Calculated properties

Crystal & System & Method & Rh-H distance (bond that the reaction breaks) [Å] & Rh-H Mayer bond order (bond that the reaction breaks) & N-H distance (bond that the reaction forms) [Å] & N-H Mayer bond order (bond that the reaction forms) \\
\hline
gas-phase RhH(PF$_{3}$)$_{4}$ + NH$_{2}$ abstraction product complex before separation into Rh(PF$_{3}$)$_{4}$ and NH$_{3}$ & doublet state & ωB97X-D3(BJ) & 3.19 & 0.00 & 1.01 & 0.98 \\